First-principles data

Calculations on an In substitutional on Cd adjacent to a Na substitutional on Cd in cubic cadmium(II) telluride (charge 0, atom: Te with 1 In at 2.78 Å, 2 Cd at 2.85 Å and 1 Na at 2.98 Å, 2.8 Å from the defect) with r2SCAN meta-GGA yield a ground-state Bader charge of Te of -0.70 e and a Te Bader charge variation ΔQ with respect to the perfect lattice of -0.09 e.